CuAu-ordered GaP₀.₅As₀.₅, -0.5% uniaxial strain along [001]
functional: DFT (PBEsol)
atomic volume: 21 A^3/atom

FeTeSe [#31], +1.5% uniaxial strain along [010], other dimensions held
functional: DFT (PBEsol)
average nearest-neighbor distance ⟨dNN⟩: 2.420 Å
shortest Fe–X distance (X in the first shell): 2.388 Å
distance from Fe to its farthest first-shell neighbor: 2.491 Å

NbTaCSi [#160], at 10 GPa
functional: DFT (r2SCAN)
density of states within about 0.2 eV of the Fermi energy: 0.620 states/eV per atom
average Fermi velocity: 5.199 10⁵ m/s

TiVO₄ [#65], +3% biaxial strain in the (001) plane, other dimensions held
functional: DFT (LDA)
calculated energy gap: 0.0 eV